Computed values

Crystal & System & Theory & Remark & Result \\
\hline
transition state of the gas-phase reaction Hf(MeCp)2(CH3)2 + cyclo[CH2SiH2CH2SiH2] → Hf(CH2SiH2CH2SiH2(cyclo[CHCHCHCHC(CH3)]))(MeCp)(CH3)2 & singlet path; second reactant: a molecular model of a carbosilane ring of two Si; surface modeled: a low-k organosilicate & ωB97X-D3(BJ) & another of the model's groups binds in the highest saddle, which may lie too low & Hf-C distance (breaking bond) 2.60 Å; Mayer bond index of the breaking Hf···C bond 0.66; Si-C distance (breaking bond) 2.01 Å; Mayer bond index of the breaking Si···C bond 0.77; distance between the Hf and C atoms of the bond being made 2.49 Å; Mayer bond order of the developing hafnium–carbon bond 0.47 \\
transition state of the gas-phase reaction Hf(CH3O)(MeCp)2(CH3) + Si(NH2)4 → Hf(CH3O)(MeCp)(CH3)(NH2) + Si(NH2)3(cyclo[C(CH3)CHCHCHCH]) & singlet path; second reactant: a molecular model of an amino group; surface modeled: silicon nitride & ωB97X-D3(BJ) & another of the model's groups binds in the highest saddle, which may lie too low & Hf-C distance (breaking bond) 3.09 Å; Mayer bond index of the breaking Hf···C bond 0.21; Si-N distance (breaking bond) 1.80 Å; Mayer bond index of the breaking Si···N bond 0.94; distance between the Hf and N atoms of the bond being made 2.32 Å; Mayer bond order of the developing hafnium–nitrogen bond 0.55 \\